Calculated properties

At the DFT-PBEsol level, Pd$_{3}$CuAg$_{2}$ [P-3m1] shows an atomic volume of 14.8 A^3/atom.

According to DFT-PBEsol, BeZn$_{4}$Se$_{5}$ [I-4] has a min. optical phonon freq. at Γ (imag. as negative) of 79.51 1/cm, an average high-frequency dielectric constant of 7.104, a lattice contribution to the thermal conductivity normal to the c axis at 300 K of 13.50 W/(m·K) and a polarization-averaged long-wavelength refractive index of 2.665.

At the hybrid DFT (HSE06) level, AuSb [P6$_{3}$/mmc] shows a calculated VBM–CBM gap of 0.00 eV.

According to DFT-PBEsol, K4CdAs2 [R-3m] has a CBM effective mass of 0.23 m0.

At the PET-OMAD-S (machine-learned potential) level, half-Heusler ScPtBi shows an atomic volume of 22.3 A^3/atom.

According to HISS, RhSi$_{2}$ [Fm-3m] has a density of states within about 0.2 eV of the Fermi energy of 0.270 states/eV per atom, a mean Fermi velocity ⟨v$_{F}$⟩ of 10.51 10⁵ m/s, a G$_{Hill}$ of 14.38 GPa, a polycrystalline Young's modulus (Hill) of 42.07 GPa, an elastic modulus C$_{11}$ of 196.2 GPa and an elastic modulus C$_{12}$ of 186.0 GPa.

At the r2SCAN+D3(BJ) level, B$_{4}$AsP$_{3}$ [Cm] (remark: doubtful: it includes the strain energy of another functional's geometry) shows a ΔE$_{mix}$ vs. P63mc BP and P63mc BAs of 13.51 meV per atom.

According to DFT (LDA), GaAl$_{2}$BAs$_{4}$ [P3m1] (remark: without LO-TO splitting) has a highest-frequency Γ mode without LO–TO splitting of 624 1/cm.

According to PET-OMAD-S (machine-learned potential), RbY$_{2}$TlS$_{4}$ [P-6m2] (remark: without LO-TO splitting) has a highest-frequency Γ mode without LO–TO splitting of 308 1/cm.

At the vdW-DF2 level, ordered InP$_{0.5}$As$_{0.25}$Sb$_{0.25}$ [P3m1] shows an elastic modulus C$_{44}$ of 17.06 GPa, a Poisson's ratio (Voigt–Reuss–Hill average) of 0.275, an empirically estimated Vickers hardness of 3.010 GPa, a longitudinal wave speed c$_{L}$ in a polycrystal of 3.726 km s⁻¹, a polycrystalline transverse sound velocity of 2.078 km s⁻¹ and a Debye temperature from elastic constants of 216.3 K.

At the r2SCAN+SOC level, BaCuAs2 [R-3m] (remark: doubtful) shows a mean Fermi velocity ⟨v$_{F}$⟩ of 4.950 10⁵ m/s.

According to r2SCAN+rVV10, BaAs2 [C2/c] (remark: doubtful: it includes the strain energy of another functional's geometry) has a heat of formation of -0.93 eV/atom.

According to LDA+SOC, La3AlO [Pm-3m] (+2.25% shear strain between [110] and [001]) has a density of states within about 0.2 eV of the Fermi energy of 0.643 states/eV per atom.

According to hybrid DFT (HSE06), Nb5Cr [Cmmm] (-3.6% biaxial strain in the (010) plane, other dimensions held) has a calculated VBM–CBM gap of 0.00 eV.

According to PET-MAD-S 1.6 (machine-learned potential), Cu$_{2}$HgGeTe$_{2}$SSe [Cm] (-2.4% strain applied along the [001] axis) (remark: without LO-TO splitting) has a highest-frequency Γ mode without LO–TO splitting of 310 1/cm.

According to DFT (LDA), ScInN2 [Pmmm] has an atomic volume of 11.5 A^3/atom.